Compound  Case  Theory  Remark  Result
Gd-substituted wurtzite Al$_{0.67}$Sc$_{0.33}$N (16.7% cation-site substitution)  stress-free, one Al$_{24}$Sc$_{16}$Gd$_{8}$N$_{48}$ SQS, homogeneous ferroelectric reversal along the path through the layered-hexagonal nonpolar reference  HSE06 on r2SCAN+rVV10 geometries  4f levels left out  calculated electronic band gap (at the transition state) 1.95 eV
Mg-substituted wurtzite ZnO (16.7% cation-site substitution)  (0001) film biaxially strained by -3%, one Zn$_{40}$Mg$_{8}$O$_{48}$ SQS, P reversal in 48 f.u., lowest path found, path unconstrained  HSE06 on r2SCAN+rVV10 geometries  -  calculated electronic band gap (at the transition state) 2.90 eV
Pca2₁ HfO$_{2}$ with Lu on 3.12% and Ta on 3.12% of the cation sites  fully relaxed, one Hf$_{30}$LuTaO$_{64}$ SQS, uniform shift-across (SA) switching path through Pbcm, O passing through the cation planes  HSE06 on r2SCAN+rVV10 geometries  -  calculated electronic band gap (at the transition state) 5.41 eV
(Gd, Ta) co-doped monoclinic ZrO$_{2}$ (P21/c) with 3.12% Gd and 3.12% Ta on the cation sites  fully relaxed, single Zr$_{30}$GdTaO$_{64}$ SQS  HSE06 on r2SCAN+rVV10 geometries  not checked against measurements; 4f levels left out  calculated electronic band gap (counting any defect levels) 5.15 eV
rutile-based superlattice of TiO$_{2}$ and ZrO$_{2}$ layered parallel to the (100) plane  3 + 1 cation layers per period, relaxed at zero stress, P2  GGA-PBEsol  not checked against measurements  calculated electronic band gap 2.18 eV
oxygen-doped wurtzite Al$_{0.75}$Sc$_{0.25}$N (12.5% of the anion sites) with 4.17% compensating cation vacancies  zero stress, single Al$_{34}$Sc$_{12}$N$_{42}$O$_{6}$ SQS, lowest-energy unconstrained switching path found, 48 f.u. reversed  HSE06 on r2SCAN+rVV10 geometries  -  calculated electronic band gap (at the transition state) 4.00 eV
tetragonal (P42/nmc) HfO2  clamped to the polar phase's (101) plane at +1% biaxial strain, in its own lowest orientation  r2SCAN+rVV10  not checked against measurements  calculated electronic band gap 5.23 eV
an antiparallel bilayer of HfS2 in AbC AcB stacking  at +2% biaxial strain, sites lettered from the bottom, anions in capitals  optB86b-vdW  not checked against measurements  calculated electronic band gap 1.35 eV
polar orthorhombic (Pca21) ZrO2 with Ti on 6.25% of the cation sites  (001) film at +2% biaxial strain, one quasi-random Zr30Ti2O64 cell  r2SCAN meta-GGA  not checked against measurements  calculated electronic band gap (counting any defect levels) 3.55 eV
polar orthorhombic (Pca21) HfO2 with Al on 12.5% of the cation sites and compensating vacancies on 3.12% of the O sites, with the dopants clustered on neighbouring sites  stress-free, Hf28Al4O62 cell, lowest unconstrained path found for polarization reversal in 32 formula units  HSE06 on r2SCAN+rVV10 geometries  -  calculated electronic band gap (at the transition state) 5.06 eV
In-substituted wurtzite AlN (25% cation-site substitution)  stress-free, one Al$_{36}$In$_{12}$N$_{48}$ SQS, homogeneous ferroelectric reversal along the path through the layered-hexagonal nonpolar reference  HSE06 on r2SCAN+rVV10 geometries  -  calculated electronic band gap (at the transition state) 3.02 eV
Zn-substituted wurtzite BeO (41.7% cation-site substitution)  fully relaxed, single Be$_{28}$Zn$_{20}$O$_{48}$ SQS  HSE06 hybrid DFT  this method missed its lab check  calculated electronic band gap (counting any defect levels) 4.87 eV
rutile-type TiO$_{2}$ with 1 Te substituted for Ti per 16 formula units  stress-free, space group Fmm2  HSE06 on r2SCAN+rVV10 geometries  not checked against measurements; its symmetry isn't settled  calculated electronic band gap 2.19 eV
HfO$_{2}$:Ce (12.5 cat%) in the monoclinic P21/c phase  epitaxial constraint: polar phase (001), biaxial strain +2%, orientation of lowest energy for this phase, 1 SQS, Hf$_{28}$Ce$_{4}$O$_{64}$  GGA-PBEsol  not checked against measurements  calculated electronic band gap (counting any defect levels) 2.09 eV
(100) TiO$_{2}$/SnO$_{2}$ SL (anatase)  1 and 1 cation planes in turn, stress-free, space group Pmma  DD-PBE0 on r2SCAN+rVV10 geometries  not checked against measurements  calculated electronic band gap 3.84 eV
polar orthorhombic Hf$_{0.5}$Zr$_{0.5}$O$_{2}$ (space group Pca2₁)  (111) film biaxially strained by -3%, one Hf$_{16}$Zr$_{16}$O$_{64}$ SQS, P reversal in 32 f.u., lowest path found, path unconstrained  HSE06 on r2SCAN+rVV10 geometries  -  calculated electronic band gap (at the transition state) 5.80 eV
rocksalt-structured GaN with 16.7% of its cation sites taken by Zn and 16.7% by Zr  fully relaxed, single Ga$_{32}$Zn$_{8}$Zr$_{8}$N$_{48}$ SQS  r2SCAN meta-GGA  the same calculation in HSE06 missed its lab check  calculated electronic band gap (counting any defect levels) 1.90 eV
bilayer InSe (parallel, AbbA BccB stacking)  biaxial strain ε = +2%, site order: bottom to top, uppercase = anion  HSE06 on r2SCAN+rVV10 geometries  not checked against measurements  calculated electronic band gap 1.50 eV
AbBcA BaCcB-stacked α-In$_{2}$Se$_{3}$ bilayer with the fourfold-coordinated sides facing outward  biaxial strain ε = -2%, site order: bottom to top, uppercase = anion  HSE06 on r2SCAN+rVV10 geometries  not checked against measurements; a layer's own planes slip at some shifts, so it may keep its form only by symmetry  calculated electronic band gap 1.42 eV
P21/c monoclinic phase of ZrO$_{2}$ with Ca dopants at 3.12% of cation sites and charge-neutralizing O vacancies at 1.56% of sites  epitaxial constraint: polar phase (111), biaxial strain +3%, orientation of lowest energy for this phase, 1 SQS, Zr$_{31}$CaO$_{63}$  HSE06 on r2SCAN+rVV10 geometries  not checked against measurements  calculated electronic band gap (counting any defect levels) 5.13 eV
(11-20) 180° domain wall in wurtzite BeO  armchair domain wall between opposite polarities, -2% biaxial strain transverse to the polar axis  r2SCAN+rVV10  not checked against measurements; small changes of the gap are unreliable  calculated electronic band gap (of a single domain, on the supercell's k-mesh) 8.84 eV; calculated electronic band gap (with the walls, on the supercell's k-mesh) 8.86 eV; E$_{VBM}$ − E$_{VBM}$(single domain) -0.03 eV; conduction band minimum relative to that of a single domain -0.01 eV
antipolar orthorhombic (Pbca) ZrO2 with Sr on 3.12% of the cation sites and compensating vacancies on 1.56% of the O sites  clamped to the polar phase's (111) plane at -2% biaxial strain, in its own lowest orientation, one quasi-random Zr31SrO63 cell  HSE06 on r2SCAN+rVV10 geometries  not checked against measurements  calculated electronic band gap (counting any defect levels) 5.42 eV
(21-30) 180° domain wall in wurtzite ZnO  kinked IDB*, kink spacing 2½ cells, migrating by kink motion, -3% biaxial strain perpendicular to the polar axis  r2SCAN+rVV10  not checked against measurements; small changes of the gap are unreliable  calculated electronic band gap (of a single domain, on the supercell's k-mesh) 1.17 eV; calculated electronic band gap (with the walls, on the supercell's k-mesh) 1.16 eV; E$_{VBM}$ − E$_{VBM}$(single domain) 0.05 eV; conduction band minimum relative to that of a single domain 0.04 eV
polar Pca2₁ Hf$_{0.5}$Zr$_{0.5}$O$_{2}$ with cation-site Y and anion-site H fractions of 3.12% and 1.56% respectively  fully relaxed, single Zr$_{16}$Hf$_{15}$YO$_{63}$H SQS  HSE06 hybrid DFT  not checked against measurements  calculated electronic band gap (counting any defect levels) 5.70 eV
Pca2₁ ZrO$_{2}$ with 3.12% Te on the cation sites  fully relaxed, one Zr$_{31}$TeO$_{64}$ SQS, uniform shift-across (SA) switching path through Pbcm, O passing through the cation planes  HSE06 on r2SCAN+rVV10 geometries  -  calculated electronic band gap (at the transition state) 4.47 eV
wurtzite Al0.67Sc0.33N with Ga on 16.7% of the cation sites  stress-free, one quasi-random Al24Sc16Ga8N48 cell, uniform polarization reversal through the layered hexagonal structure  HSE06 on r2SCAN+rVV10 geometries  -  calculated electronic band gap (at the transition state) 2.87 eV
In-substituted wurtzite AlN (16.7% cation-site substitution)  (0001) thin film under -3% biaxial strain, one quasirandom Al$_{40}$In$_{8}$N$_{48}$ supercell  r2SCAN+rVV10  the same calculation in HSE06 missed its lab check  calculated electronic band gap (counting any defect levels) 3.47 eV
layered hexagonal polymorph of GaN (kept unbuckled) with zinc on 18.8% of the metal sites and 6.25% of the nitrogen sites vacant for charge balance  fully relaxed, single Ga$_{39}$Zn$_{9}$N$_{45}$ SQS  r2SCAN meta-GGA  the same calculation in HSE06 missed its lab check  calculated electronic band gap (counting any defect levels) 0.76 eV
antipolar orthorhombic (Pbca) HfO2 with Al on 6.25% of the cation sites and compensating vacancies on 1.56% of the O sites  clamped to the polar phase's (111) plane at -2% biaxial strain, in its own lowest orientation, one quasi-random Hf30Al2O63 cell  HSE06 on r2SCAN+rVV10 geometries  not checked against measurements  calculated electronic band gap (counting any defect levels) 5.19 eV
polar Pca2₁ HfO$_{2}$ with cation-site Nb and anion-site N fractions of 3.12% and 1.56% respectively  fully relaxed at zero stress, one Hf$_{31}$NbO$_{63}$N special quasirandom structure, uniform switching path that exchanges the polar and spacer layers  HSE06 on r2SCAN+rVV10 geometries  another path to the same state is lower  calculated electronic band gap (at the transition state) 4.93 eV
zinc-blende-type AlN alloyed with Gd at a cation fraction of 33.3%  fully relaxed, single Al$_{32}$Gd$_{16}$N$_{48}$ SQS  r2SCAN+rVV10  the same calculation in HSE06 missed its lab check; 4f levels left out  calculated electronic band gap (counting any defect levels) 2.90 eV
antiparallel bilayer of boron phosphide on MoS2 in AbA Ba stacking  stacking sequence read from the bottom up, capital letters denote anions, lattice-matched by strain  HSE06 on r2SCAN+rVV10 geometries  not checked against measurements  calculated electronic band gap 1.24 eV